Computed values

Compound, Case, Method, Remark, Result
gas-phase ligand exchange Co(acac)2 + BH3 → CoH(acac) + BH2OC(CH3)(CHC(CH3)(O)), acac: acetylacetonate, PW6B95-D3(BJ)//ωB97X-D3(BJ), not checked against measurements, "transition-state enthalpy at 298 K (relative to the separated reactants, quartet path, step 1 of 2) -86.1 kJ/mol"
gas-phase reaction HfCp2Cl2 + SiH(OSiH3)3 → HfHCp2Cl + SiCl(OSiH3)3, second reactant: a molecular model of a hydride; surface modeled: silica, PW6B95-D3(BJ)//ωB97X-D3(BJ), "not checked against measurements; part of the path wasn't followed, so the barrier may be higher", activation enthalpy ΔH‡ at 298 K relative to separated reactants (singlet pathway) 75.1 kJ/mol
exchange reaction Ir(acac)(CO)2 (g) + BCl3 (g) → IrCl(CO)2 (g) + BCl2OC(CH3)(CHC(CH3)(O)) (g), acac: acetylacetonate, PW6B95-D3(BJ)//ωB97X-D3(BJ), not checked against measurements, "ΔH_TS (298 K, singlet, step 2 of 2, vs. separated reactants) -13.9 kJ/mol"
gas-phase protolysis Pt(MeCp)(CH3)3 + HI → Pt(MeCp)(CH3)2I + CH4, -, PW6B95-D3(BJ)//ωB97X-D3(BJ), the same calculation in ωB97M-V missed its lab check on activation energies, "ΔH_TS (298 K, singlet, step 2 of 2, vs. separated reactants) 60.0 kJ/mol"
gas-phase protolysis Ni(acac)2 + N2H4 → Ni(NH2NH)(acac) + Hacac, "Hacac: acetylacetone (enol), acac: acetylacetonate", PBE0-D3(BJ)//ωB97X-D3(BJ) (ωB97X-V for some structures), the same calculation in ωB97M-V missed its lab check on activation energies; a ground state's spin is unsure; spin-contaminated, "ΔH_TS (298 K, singlet, step 2 of 2, vs. separated reactants) 36.0 kJ/mol"
gas-phase ligand-exchange reaction MoO2Br2 + BCl3 → MoO2BrCl + BBrCl2, -, PBE0-D3(BJ)//ωB97X-D3(BJ), not checked against measurements, "ΔH_TS (298 K, singlet, step 2 of 2, vs. separated reactants) 44.9 kJ/mol"
gas-phase ligand exchange ScCp3 + Al(CH3)3 → Sc(CH3)Cp2 + Al(CH3)2Cp, -, ωB97M-V//ωB97X-D3(BJ), not checked against measurements, "ΔH_TS (298 K, singlet, step 1 of 2, vs. separated reactants) -7.6 kJ/mol"
gas-phase reaction Hf(CH3O)(MeCp)2(CH3) + cyclo[OSiH2OSiH2] → Hf(OSiH2OSiH2OCH3)(MeCp)2(CH3), second reactant: a molecular model of a siloxane ring of two Si; surface modeled: silica, PBE0-D3(BJ)//ωB97X-D3(BJ), not checked against measurements, "ΔH_TS (298 K, singlet, step 2 of 2, vs. separated reactants) -93.4 kJ/mol"